Cu3Te4Cl4 (Cmce); optB86b-vdW; highest magnetic moment on any atom: 0.37 μ_B; magnetic polarization J: 0.00 T; min(E_non-FM) − EFM: -13 meV per magnetic atom
monoclinic RhSiSb (C2/m, no. 12); r2SCAN+rVV10; heat of formation: -0.52 eV per atom
orthorhombic HfTi2O (Cmmm, no. 65), (100) surface plane; r²SCAN; work function Φ: 4.00 eV
orthorhombic CoHf2O5 (Cmc21, no. 36); r2SCAN+U; highest magnetic moment on any atom: 2.48 μ_B; magnetic polarization J: 0.00 T; min(E_non-FM) − EFM: -6 meV per magnetic atom
BiInTe3 (P21/m); r2SCAN+rVV10; ρ: 6.01 g cm⁻³; energy above the convex hull of competing phases: 109 meV per atom; atomization energy per atom: 2.78 eV per atom
triclinic MnSb2Se5 (P-1, no. 2); r2SCAN+rVV10; heat of formation: -0.41 eV per atom
tetragonal NiPt2Zn (P4/mmm, no. 123); r²SCAN; bulk modulus B0: 213 GPa
YRhZnSi (Cmcm); r²SCAN; heat of formation: -0.77 eV per atom
tetragonal SrPb(SeO4)2 (I-4, no. 82), (101) surface plane; r²SCAN; surface energy: 0.49 J/m2
rhombohedral Bi2Po2Te (R3m, no. 160); r2SCAN+rVV10; bulk modulus B0: 32 GPa
BN (P63/mmc), (0001) surface; r²SCAN; ionization energy: 6.06 eV
tetragonal PtO(NO3)2 (I-4, no. 82); r2SCAN+rVV10; calculated Eg^dir: 2.11 eV
Li2MnSn3O8 (R-3m); r2SCAN+U; bulk modulus B0: 101 GPa
half-Heusler LiMgBi; r2SCAN+rVV10; calculated derivative of the energy gap with respect to ln V: -4.53 eV; pressure derivative of the band gap: 127.1 meV per GPa; calculated dE_g^dir/d ln V: -4.53 eV
tetragonal LiCa2RhH5 (P4/mmm, no. 123); r²SCAN; modulus of rigidity: 44 GPa; Young modulus: 107 GPa
monoclinic NiSe4 (P21/c, no. 14); r2SCAN+rVV10; net magnetization: 0.04 μB/atom
tetragonal MnFe4N5 (I-4m2, no. 119); PBEsol; V/N: 9.1 A^3/atom
tetragonal Ti5Co2AlC5 (P4/mmm, no. 123); PBEsol; ρ: 5.49 g cm⁻³; energy above the convex hull of competing phases: 43 meV per atom; total DOS at the Fermi energy: 0.37 per eV per atom
orthorhombic CaAl4As4S (Pmn21, no. 31); r²SCAN; net magnetization: 0.00 μB/atom
hexagonal Hf2ZrNi9 (P63/mmc, no. 194), double counting: fixed, bands: pbesol, kelvin: 600; PBEsol+DMFT at 600 K with a fixed double counting, paramagnetic; band gap of the paramagnetic state from DMFT: 0.0 eV; effective mass enhancement from dynamical mean-field theory: 1.19; Sommerfeld constant per formula unit calculated within DMFT: 10.8 mJ/(mol K²); maximum persistent local magnetic moment along one axis in the paramagnetic state (DMFT): 0.03 μ_B; largest DMFT instantaneous on-site magnetic moment (z component): 1.02 μ_B
HfMnSi (P-62m), (11-20) surface; r²SCAN; surface energy: 2.18 J/m2
monoclinic Mo5P3 (P21/m, no. 11), no spin; r2SCAN+rVV10; V/N: 14.7 A^3/atom
trigonal Cs2TeO3 (P-3m1, no. 164); r²SCAN; ρ: 4.55 g cm⁻³; energy above the convex hull of competing phases: -118 meV per atom; atomization energy per atom: 3.64 eV per atom
rhombohedral Hf6Nb2Mn11 (R-3m, no. 166); r²SCAN; highest magnetic moment on any atom: 3.15 μ_B; magnetic polarization J: 0.08 T; abs((N_↑ − N_↓)/(N_↑ + N_↓)) at EF: 8 %